First-principles data

Mn2I3F (C2) was studied in r2SCAN+U+rVV10, where its maximal altermagnetic spin-splitting energy equals 0.37 eV, its average altermagnetic spin splitting equals 0.061 eV and its energy gain of the most stable altermagnetic configuration over the lowest non-altermagnetic one equals 5.0 meV per magnetic atom.
Ba4Cu3FeO8 (#131) was studied in r2SCAN, where its maximal altermagnetic spin-splitting energy equals 0.31 eV, its average altermagnetic spin splitting equals 0.038 eV and its energy gain of the most stable altermagnetic configuration over the lowest non-altermagnetic one equals 72.1 meV per magnetic atom.
Within r2SCAN+U, NiSeO3 (Pnma) is found to have a maximal altermagnetic spin-splitting energy of 0.13 eV, an average altermagnetic spin splitting of 0.022 eV and an energy gain of the most stable altermagnetic configuration over the lowest non-altermagnetic one of 9.0 meV per magnetic atom.
Within r2SCAN+rVV10, Mn2TaAs2F3 (C2) is found to have a maximal altermagnetic spin-splitting energy of 0.13 eV, an average altermagnetic spin splitting of 0.025 eV and an energy gain of the most stable altermagnetic configuration over the lowest non-altermagnetic one of 7.4 meV per magnetic atom.
Within r2SCAN, IrO2F2 (#109) is found to have a maximal altermagnetic spin-splitting energy of 0.16 eV, an average altermagnetic spin splitting of 0.037 eV and an energy gain of the most stable altermagnetic configuration over the lowest non-altermagnetic one of 18.5 meV per magnetic atom.
Within r2SCAN+U+rVV10, CrBr2 (I41/a) is found to have a maximal altermagnetic spin-splitting energy of 0.16 eV, an average altermagnetic spin splitting of 0.041 eV and an energy gain of the most stable altermagnetic configuration over the lowest non-altermagnetic one of 0.5 meV per magnetic atom.
LiCoF4 (I41md) was studied in r2SCAN+U, where its maximal altermagnetic spin-splitting energy equals 0.27 eV, its average altermagnetic spin splitting equals 0.061 eV and its energy gain of the most stable altermagnetic configuration over the lowest non-altermagnetic one equals 14.0 meV per magnetic atom.
Mn2GeO6 (P21) was studied in r2SCAN, where its maximal altermagnetic spin-splitting energy equals 0.28 eV, its average altermagnetic spin splitting equals 0.052 eV and its energy gain of the most stable altermagnetic configuration over the lowest non-altermagnetic one equals 5.7 meV per magnetic atom.
Within r2SCAN, CoGeS3 (#132) is found to have a maximal altermagnetic spin-splitting energy of 0.35 eV, an average altermagnetic spin splitting of 0.084 eV and an energy gain of the most stable altermagnetic configuration over the lowest non-altermagnetic one of 0.7 meV per magnetic atom.
CuSiO3 (#62) was studied in r2SCAN, where its maximal altermagnetic spin-splitting energy equals 0.11 eV, its average altermagnetic spin splitting equals 0.015 eV and its energy gain of the most stable altermagnetic configuration over the lowest non-altermagnetic one equals 2.4 meV per magnetic atom.
Within r2SCAN+U, CuMoF4 (#109) is found to have a maximal altermagnetic spin-splitting energy of 0.05 eV, an average altermagnetic spin splitting of 0.005 eV and an energy gain of the most stable altermagnetic configuration over the lowest non-altermagnetic one of 2.8 meV per magnetic atom.
Within r2SCAN, InOsTcO6 (P-421m) is found to have a maximal altermagnetic spin-splitting energy of 0.41 eV, an average altermagnetic spin splitting of 0.086 eV and an energy gain of the most stable altermagnetic configuration over the lowest non-altermagnetic one of 41.9 meV per magnetic atom.
Within r2SCAN, calcite-type MnCO3 is found to have a maximal altermagnetic spin-splitting energy of 0.06 eV and an energy gain of the most stable altermagnetic configuration over the lowest non-altermagnetic one of 6.3 meV per magnetic atom.
LiRuO2F2 (#109) was studied in r2SCAN, where its maximal altermagnetic spin-splitting energy equals 1.06 eV, its average altermagnetic spin splitting equals 0.238 eV and its energy gain of the most stable altermagnetic configuration over the lowest non-altermagnetic one equals 83.1 meV per magnetic atom.
Within r2SCAN+U, NaFeO2 (#33) is found to have a maximal altermagnetic spin-splitting energy of 0.21 eV, an average altermagnetic spin splitting of 0.022 eV and an energy gain of the most stable altermagnetic configuration over the lowest non-altermagnetic one of 63.6 meV per magnetic atom.
Within r2SCAN+U, MnCrO2(OH)2 (#43) is found to have a maximal altermagnetic spin-splitting energy of 0.24 eV, an average altermagnetic spin splitting of 0.033 eV and an energy gain of the most stable altermagnetic configuration over the lowest non-altermagnetic one of 1.4 meV per magnetic atom.
Within r2SCAN+U, Co2(PO4)(OH) (Pnnm) is found to have a maximal altermagnetic spin-splitting energy of 0.15 eV, an average altermagnetic spin splitting of 0.009 eV and an energy gain of the most stable altermagnetic configuration over the lowest non-altermagnetic one of 3.7 meV per magnetic atom.
CoSnO3 (R3c) was studied in r2SCAN+U, where its maximal altermagnetic spin-splitting energy equals 0.20 eV and its energy gain of the most stable altermagnetic configuration over the lowest non-altermagnetic one equals 5.2 meV per magnetic atom.
Within r2SCAN+U+rVV10, FeCl2 (#58) is found to have a maximal altermagnetic spin-splitting energy of 0.38 eV, an average altermagnetic spin splitting of 0.062 eV and an energy gain of the most stable altermagnetic configuration over the lowest non-altermagnetic one of 8.0 meV per magnetic atom.
Within r2SCAN+U, CoCrHTeO6 (Pc) is found to have a maximal altermagnetic spin-splitting energy of 0.27 eV, an average altermagnetic spin splitting of 0.044 eV and an energy gain of the most stable altermagnetic configuration over the lowest non-altermagnetic one of 3.0 meV per magnetic atom.
Fe2SeI4 (#5) was studied in r2SCAN, where its maximal altermagnetic spin-splitting energy equals 0.31 eV, its average altermagnetic spin splitting equals 0.059 eV and its energy gain of the most stable altermagnetic configuration over the lowest non-altermagnetic one equals 4.2 meV per magnetic atom.
Within r2SCAN, Na2Mn2MoN4 (I-42m) is found to have a maximal altermagnetic spin-splitting energy of 0.75 eV, an average altermagnetic spin splitting of 0.289 eV and an energy gain of the most stable altermagnetic configuration over the lowest non-altermagnetic one of 0.9 meV per magnetic atom.
Within r2SCAN+U, RbCr2F6 (#15) is found to have a maximal altermagnetic spin-splitting energy of 0.13 eV, an average altermagnetic spin splitting of 0.046 eV and an energy gain of the most stable altermagnetic configuration over the lowest non-altermagnetic one of 0.1 meV per magnetic atom.
Within r2SCAN+U, ZnMn2O4 (#88) is found to have a maximal altermagnetic spin-splitting energy of 0.50 eV, an average altermagnetic spin splitting of 0.176 eV and an energy gain of the most stable altermagnetic configuration over the lowest non-altermagnetic one of 3.8 meV per magnetic atom.